Calculated properties

| compound | space group | system | theory | remark | result |
|---|---|---|---|---|---|
| 1T-zirconium ditelluride | - | +1.6% axial strain along [11̄00] at fixed cross-section | r²SCAN+D3(BJ) | - | average nearest-neighbor distance ⟨dNN⟩ 2.905 angstrom; minimum first-shell coordination distance d_min of Zr 2.905 angstrom; maximum first-shell bond length around zirconium 2.916 angstrom |
| Ga₅InPd₄ | Cm, #8 | shear strain of +4.5% between the [010] and [100] directions | r2SCAN | - | average nearest-neighbor distance ⟨dNN⟩ 2.566 angstrom; minimum first-shell coordination distance d_min of Ga 2.527 angstrom; maximum first-shell bond length around gallium 3.172 angstrom |
| Al₂Co₅Zr | R3̄m, #166 | with the lattice vectors of VCo₅Al₂ | r2SCAN | doubtful | average nearest-neighbor distance ⟨dNN⟩ 2.359 angstrom; avg. NN distance at the Zr site (8 neighbors) 2.511 angstrom |
| NbLa₄Se₂S | Fmmm, #69 | with the lattice vectors of La₄SbSe₂S | r2SCAN | - | average nearest-neighbor distance ⟨dNN⟩ 3.036 angstrom; avg. NN distance at the Nb site (6 neighbors) 3.069 angstrom |